compound	space group	case	functional	remark	result
(0001) surface of β-Si3N4 bearing 6.0 NH2 and 6.0 NH per square nanometer	-	band of the Si-N stretch of NH2 bonded to Hf and Si (mixed with the motion of the slab's own bonds; 4 modes per cell) at the reacting site after the step N-HfCl3* + NH3 → N-HfCl2(NH2)* + HCl (earlier: HfCl4 binds at N-H and loses Cl as HCl), simulation cell of 1.5 nm²	rev-vdW-DF2	the product may have lower forms	avg. bond length (stretching bonds) 1.769 Å
α-cristobalite SiO2(101) surface with 4.9 Cl atoms per nm²	-	reaction SiMe3(NMe2) → SiMe3* + NMe2* (opening one of the surface's Si-O bonds; SiMe3(NMe2) = (dimethylamino)trimethylsilane), 1.63 nm² surface unit cell, gas-phase pressure of 10 Pa	transition-state theory on optB88-vdW//r2SCAN+rVV10	r2SCAN+rVV10 missed its lab check on sticking probabilities; with estimated vibrations	log10 of the forward rate constant from the adsorbed state (s⁻¹) at 250 °C -18.1
O in an interstitial site at the (10-12) twin boundary of WC-structured TaN	-	0.69 nm² per solute atom	RPBE	not checked against measurements	change in ideal work of separation per segregant atom, Rice-Wang thermodynamic model, segregant remaining at its as-fractured site (negative if embrittling) -2.16 eV
CH2C(CH2)NC(CH3)NCCH2 adsorbed on Ni-terminated δ-Ni2Si(100) (axes b < a < c)	-	-	rev-vdW-DF2	this method missed its lab check	formation energy relative to CH4(g), NH3(g) and H2(g) 7.45 eV
non-crystalline In–Ga–Zn oxide with [In]:[Ga]:[Zn] = 1:1:2	-	Ga atom (neighbours O at 1.83, 1.85, 1.86 and 1.97 Å; nearest metal Zn at 3.18 Å), quenched structure 5, no defects	HSE06 ΔSCF on r2SCAN geometries	not checked against measurements; a learned potential made the glass	E_B(Ga 2p) − ⟨E_B(Ga 2p, defect-free film)⟩ -0.06 eV
AlN (amorphous)	-	reaction Al-N + HCl → Al-Cl + H-N of one molecule with one Al-N bond, min. found across such bonds	r2SCAN on r2SCAN+rVV10 geometries	the same calculation in r2SCAN+rVV10 missed its lab check on reaction energies; a learned potential made the glass; the search is unsure in glasses with a metal; the attacked bond doesn't fully break	E(product) − E(empty glass) − E(free molecule) -0.38 eV
reaction Ru(tmm)(CO)2* → Ru(tmm)(CO)* + CO* on Ru(0001)	-	tmm: trimethylenemethane	harmonic transition-state theory on r2SCAN+rVV10//rev-vdW-DF2	the same calculation in rev-vdW-DF2 missed its lab check on barriers; the barrier may be too low, as DFT didn't follow the whole path	200 °C forward rate constant, log10(k/s⁻¹) 8.8; 300 °C forward rate constant, log10(k/s⁻¹) 9.6; 400 °C forward rate constant, log10(k/s⁻¹) 10.2; log10 of the reverse rate coefficient in s⁻¹ per surface site at 300 °C, for unit coverages of the reacting species 4.4
bare Cu(111)	-	reaction HfCl4 → HfCl3* + Cl* at a full inhibitor layer of hexafluoroacetylacetone (enol) (bound by Hhfac → C5HO2F6* + ½ H2; 2.7 per nm²), 1.48 nm² cell, gas at 10 Pa	transition-state theory on r2SCAN+rVV10	not checked against measurements; from a constrained structure, not a true saddle; the inhibitors move aside, over an unknown barrier; the product can fall back, so it assumes a further step that takes 1 s; the top may be a constrained point on the way into the layer; with estimated vibrations	log10 of the site-normalized net reaction rate in s⁻¹ at 150 °C, with competing channels neglected -2.4; log10 of the site-normalized net reaction rate in s⁻¹ at 250 °C, with competing channels neglected -1.7; log10 of the site-normalized net reaction rate in s⁻¹ at 350 °C, with competing channels neglected -1.7
diamond cubic elemental silicon	#227	defect pair of zinc on a lattice site and zinc on a lattice site, charge +1, spin 1/2, about C2h symmetry, nucleus: Si with 3 Si at 2.34 to 2.36 Å and 1 Zn at 2.37 Å, with the most spin, mean of 2 alike	r2SCAN on HSE06 geometries	probably depends on the cell's size; sensitive to the k-mesh; the isotropic part lacks core polarization	isotropic hyperfine constant a(²⁹Si) -31.8 MHz; anisotropic part b of the silicon-29 hyperfine interaction (where A∥ = a + 2b) -12.6 MHz
the gas-phase dissociation WF5(NEtMe) → WF4(NEtMe) + F	-	-	r2SCAN-D4//ωB97X-D3(BJ)	not checked against measurements	BDE(0 K) 4.85 eV
gas-phase reaction MoH2Cp2 + SiH3OH → MoH(OSiH3)Cp2 + H2	-	second reactant: a molecular model of a lone silanol, in its smallest model; surface modeled: silica	PW6B95-D3(BJ)//ωB97X-D3(BJ)	not checked against measurements	enthalpic barrier at 298 K from infinitely separated reactants along the singlet reaction path 168.5 kJ/mol
bare (100) face of TiN	-	reaction Ru(dmbd)(CO)3 → Ru(dmbd)(CO)2* + CO* (Ru(dmbd)(CO)3 = tricarbonyl(2,3-dimethylbutadiene)ruthenium) at a full inhibitor layer of acetylacetone (enol) (bound by Hacac → C5H7O2* + ½ H2; 3.4 per nm²), 1.78 nm² surface unit cell, gas-phase pressure of 10 Pa	transition-state theory on optB88-vdW//r2SCAN+rVV10	not checked against measurements; from a constrained structure, not a true saddle; with estimated vibrations	lg of the reactive collision probability at the surface at 250 °C -37.9